Al4CuNi in P-3m1
functional: r2SCAN
density of states N(E) averaged over approximately E_F ± 0.4 eV: 0.361 states/eV per atom